DFT-HSE06 gives the fluorine-vacancy pair (FO–VAl) in corundum (Al2O3) (charge -1, spin 1/2, about C1 symmetry, nucleus: Al with 6 O at 1.75 to 2.08 Å, 1.94 Å from the atom with the most spin) an e²qQ/h of ²⁷Al of -6.18 MHz, a η of 0.43, a local spin population from Voronoi analysis of -0.006 electrons, a Ns↑ − Ns↓ in the atom's PAW sphere of -0.002 electrons, a spin-up minus spin-down p occupation in the atom's PAW sphere of -0.003 electrons and a d-projected spin magnetization within the atom's PAW sphere of -0.001 electrons.